formula & symmetry & method & E_f [eV per atom] & experimental value \\
\hline
Sr2CdWO6 & P2_1/c & HSE06 & -2.42 & - \\
fluorite hafnium dioxide & - & r2SCAN+rVV10 & -3.79 & HfO2 (phase not stated): formation enthalpy = -1140 kJ/mol, or -3.93 eV/atom (293 K) \\
Mn3Fe4(PO4)6 & P-1 & r2SCAN+U & -2.30 & - \\
indium antimony telluride & I4/mmm & r2SCAN+rVV10 & -0.31 & - \\